CuAlSTe (space group Cc)
functional: GGA-PBEsol
relative permittivity εr (electronic contribution, averaged over directions): 8.844
n_avg (long-wavelength limit, mean over directions): 2.974